Calculated properties

compound & space group & case & theory & remark & result \\
\hline
ZrPtS2Se2 & - & sheet & LAK & doubtful & CBM depth below vacuum 4.95 eV \\
PtPd$_{3}$Ge$_{2}$Si$_{2}$ & Pm, No. 6 & Ge-site Pb (Pb$_{\mathrm{Ge}}$) (site 1 of 2), 12.5% Pb & DFT-PBEsol & - & density of states within about 0.4 eV of the Fermi energy 0.270 states/eV per atom \\
YCN & C2/m, No. 12 & - & DFT-r2SCAN & - & volume per atom 14.2 Å3/atom \\
Li$_{2}$SnN$_{2}$(10$\bar{1}$1) surface & P$\bar{3}$m1, No. 164 & 7.5 Å film & MACE-MPA-0 (machine-learned potential) & - & surface energy σ 0.91 J m-2 \\
Pt$_{4}$AlTlP$_{3}$I$_{3}$ & P3m1, No. 156 & - & DFT-PBEsol & - & volume per atom 21.4 Å3/atom \\
GaSb & I-4m2 & (100) surface, 8.3 Å film & DFT-PBEsol & doubtful: it includes the strain energy of another functional's geometry & surface energy σ 0.50 J m-2 \\
ordered Ga$_{0.5}$Al$_{0.5}$N(11$\bar{2}$0) surface & P3m1, No. 156 & 7.9 Å film & HSE06@PBE & - & VBM depth below vacuum 6.57 eV \\
Mg3Au & P-3c1 & (0001) surface, 8.6 Å film & PET-OMat-S (machine-learned potential) & - & surface energy σ 0.76 J m-2 \\
HfSnO4 & Cmmm & neutral Hf-on-Sn antisite, under +1.6% of biaxial strain in the (100) plane ({110} on the underlying tetragonal axes), 24-atom cell, from the pure elements & MACE-MPA-0 (machine-learned potential) & - & energy of formation -5.58 eV \\
SrCa3Hf2Sn2O12 & P-4 & - & DFT-r2SCAN & doubtful: it includes the strain energy of another functional's geometry & mixing energy relative to Sr$_{2}$HfSnO$_{6}$ and Ca$_{2}$HfSnO$_{6}$ in the I4/m structure 3.358 meV per atom \\
MgTiSnO$_{5}$ & Cmc2$_{1}$, No. 36 & - & DFT-PBE & - & effective mass of electrons 1.35 m_0 \\
MgSiO3 & C2/m & (100) surface, 5.2 Å film & DFT-PBE & - & mean NN distance 1.781 angstrom; film thickness measured between the outermost atomic centers 3.947 angstrom; smallest interatomic separation 1.640 angstrom \\
GeSn7 & P-43m & P substituting for Ge, 1 in 4 & DFT-PBE & - & density of states within about 0.4 eV of the Fermi energy 0.137 states/eV per atom \\
Ga$_{2}$S$_{2}$Se & Cc, No. 9 & - & DFT-PBE & - & formation energy from the elements -0.67 eV atom⁻¹ \\
TaNbCTe & Imm2 & (100) surface, 8.0 Å film & DFT-PBE & - & workfunction 4.34 eV \\
ScSbSeTe$_{2}$ & R3m, No. 160 & sheet, 1 layer & HSE03 & doubtful & CBM depth below vacuum 4.00 eV \\
ordered ZnSe$_{0.2}$Te$_{0.8}$(11$\bar{2}$0) surface & R3m, No. 160 & 4.2 Å film & r2SCAN+D3(BJ) & doubtful: it includes the strain energy of another functional's geometry & surface energy σ 0.37 J m-2 \\
Cs5RbCl6 & P-3m1 & - & MACE-MPA-0 (machine-learned potential) & - & elastic constant C$_{44}$ 8.31 GPa \\
ordered Si$_{0.5}$Sn$_{0.25}$Ge$_{0.25}$ & P31m, No. 157 & - & GFN1-xTB (tight binding) & - & elastic constant C$_{44}$ 24.91 GPa; Poisson's ratio (Voigt–Reuss–Hill average) 0.318; H$_{V}$ (empirical estimate) 4.828 GPa; longitudinal wave speed c$_{L}$ in a polycrystal 5.377 km s⁻¹; shear sound speed (polycrystalline) 2.778 km s⁻¹; Θ$_{D}$ (elastic) 317.5 K \\
CaGa$_{2}$As$_{2}$(11$\bar{2}$0) surface & R$\bar{3}$m, No. 166 & 4.0 Å film & rev-vdW-DF2 & doubtful: it includes the strain energy of another functional's geometry & surface energy σ 0.70 J m-2 \\
WS$_{2}$ & - & sheet & DFT-PBE & - & a-axis lattice constant 3.186 angstrom; vertical distance between the top and bottom atoms 3.146 angstrom \\
ordered InP$_{0.8}$Sb$_{0.2}$ & Cm, No. 8 & neutral In self-interstitial (In$_{\mathrm{i}}$), 30-atom cell, from the pure elements & r2SCAN+D3(BJ) & doubtful: it includes the strain energy of another functional's geometry & energy of formation 2.27 eV \\
Ag4AuCuSn6 & R-3 & - & LAK & doubtful: it includes the strain energy of another functional's geometry & formation energy from the elements 0.23 eV atom⁻¹ \\
WIr & - & (100) film, about 11 Å thick, with Ru for the outermost Ir & DFT-PBEsol & - & mean NN distance 2.650 angstrom; vertical distance between the top and bottom atoms 8.788 angstrom; nearest-neighbour separation between a substitutional atom and the host film 2.643 angstrom \\